BaCa2P2 (P-3m1), (10-11) surface, 3.6 Å film; r²SCAN+D3(BJ)-ATM+SOC (remark: doubtful: it includes the strain energy of another functional's geometry); γ$_{surf}$: 0.6 J/m^2
rhombohedral LaAlO3 (R-3c), Mo substituting for Al, 1 in 8; HSE; calculated highest occupied to lowest unoccupied eigenvalue gap: 3.088 eV; net spin magnetisation per cell: 3 μ_B; highest spin moment of any atom: 2.351 μ_B
yttrium nickel nitride (Y$_2$NiN$_2$) (#139), (1 1 0) slab, slab thickness = 9.7 Å; GGA-PBEsol; vacuum work function: 2.9 eV
gamma-trititanium pentoxide, oxygen-site fluorine (site 1 of 3), 1/20 substitution; HSE (remark: doubtful: it includes the strain energy of another functional's geometry); substitution energy E$_{sub}$: 0.7 eV
titanium monotelluride (#62), (0 0 1) slab, slab thickness = 10.0 Å; r²SCAN+rVV10; vacuum work function: 4.1 eV
Mn2PtNi9 (Cmmm); GGA-PBEsol; density of electronic states g(E) within roughly 0.4 eV on either side of the Fermi level: 1.357 states/eV per atom; spin polarization near the Fermi level: -12.70 %; highest spin moment of any atom: 3.148 μ_B
magnesium aluminum selenide (MgAl$_2$Se$_4$) (#166), freestanding sheet, 2-layer; HSE03+SOC; conduction band minimum below the vacuum level: 3.3 eV
ordered SrS$_{0.25}$Se$_{0.75}$ (#13); GGA-PBEsol (remark: doubtful); electron effective mass: 0.38 m_0
MoVPt2Se8 (P2); r²SCAN (remark: doubtful: it includes the strain energy of another functional's geometry); formation energy per atom: -0.5 eV per atom
Ga$_4$Se$_3$S$_2$ (#12); MS0; density of electronic states g(E) within roughly 0.4 eV on either side of the Fermi level: 0.198 states/eV per atom
ordered Sn$_{0.125}$Ge$_{0.75}$Si$_{0.125}$ (#38), neutral germanium-on-tin antisite defect, 32-atom cell, μ$_i$ = μ$_i$(pure element); vdW-DF (remark: doubtful: it includes the strain energy of another functional's geometry); formation energy E$_f$: -0.7 eV
ordered K$_{1.5}$Na$_{1.5}$Bi (#156), (11$\bar{2}$0) slab, slab thickness = 11.3 Å; HSE; conduction band minimum below the vacuum level: 2.6 eV